Computed values

Compound; System; Method; Energy of the next electron configuration found above the lowest (0.35 Å apart) [eV]; Energy of the next electron configuration found above the lowest (0.4 Å apart) [eV]; Energy of the next electron configuration found above the lowest (0.45 Å apart) [eV]; Energy of the next electron configuration found above the lowest (0.5 Å apart) [eV]; Energy of the next electron configuration found above the lowest (0.6 Å apart) [eV]; Energy of the next electron configuration found above the lowest (0.7 Å apart) [eV]
free pair of neutral scandium and lead atoms; minimum-energy electronic state among those found; scalar-relativistic r²SCAN; 0.85; 0.42; 0.04; 0.02; 0.58; 0.43